formula  symmetry  method  remark  result
trigonal AlSiAsSe  P3m1  r2SCAN+rVV10  -  high-frequency edge of the phonon DOS 503 cm-1; highest Γ-point LO phonon wavenumber 503 cm-1; mean phonon frequency 237 cm-1; Debye temp. (from avg. phonon frequency) 455 K; width of the largest phonon bandgap 92 cm-1; energy of zero-point lattice vibrations 44.1 meV atom⁻¹
SrLa2S2F4  I4/mmm  DFT (r2SCAN)  -  high-frequency edge of the phonon DOS 394 cm-1; highest Γ-point LO phonon wavenumber 393 cm-1; mean phonon frequency 203 cm-1; Debye temp. (from avg. phonon frequency) 390 K; width of the largest phonon bandgap 0 cm-1; energy of zero-point lattice vibrations 37.8 meV atom⁻¹
monoclinic SrScO(AsO₄)  C2/c  DFT (r2SCAN)  -  high-frequency edge of the phonon DOS 878 cm-1; highest Γ-point LO phonon wavenumber 875 cm-1; mean phonon frequency 367 cm-1; Debye temp. (from avg. phonon frequency) 704 K; width of the largest phonon bandgap 53 cm-1; energy of zero-point lattice vibrations 68.2 meV atom⁻¹
monoclinic Bi₂ZnSnO₆  P2₁/c  DFT (r2SCAN)  -  high-frequency edge of the phonon DOS 606 cm-1; highest Γ-point LO phonon wavenumber 606 cm-1; mean phonon frequency 274 cm-1; Debye temp. (from avg. phonon frequency) 526 K; width of the largest phonon bandgap 0 cm-1; energy of zero-point lattice vibrations 51.0 meV atom⁻¹
Ruddlesden-Popper Sr₃Fe₂O₆  -  r2SCAN+U  -  high-frequency edge of the phonon DOS 689 cm-1; highest Γ-point LO phonon wavenumber 682 cm-1; mean phonon frequency 289 cm-1; Debye temp. (from avg. phonon frequency) 554 K; width of the largest phonon bandgap 0 cm-1; energy of zero-point lattice vibrations 53.7 meV atom⁻¹
Sr3AsN  Pnma  r2SCAN+rVV10  -  high-frequency edge of the phonon DOS 432 cm-1; highest Γ-point LO phonon wavenumber 432 cm-1; mean phonon frequency 159 cm-1; Debye temp. (from avg. phonon frequency) 305 K; width of the largest phonon bandgap 43 cm-1; energy of zero-point lattice vibrations 29.6 meV atom⁻¹
rhombohedral LaAu₃F₁₂  R3̄c  DFT (r2SCAN)  -  high-frequency edge of the phonon DOS 662 cm-1; highest Γ-point LO phonon wavenumber 656 cm-1
BaTaTeO6  P-31c  DFT (r2SCAN)  has imaginary modes; may be too low, without LO-TO splitting  high-frequency edge of the phonon DOS 706 cm-1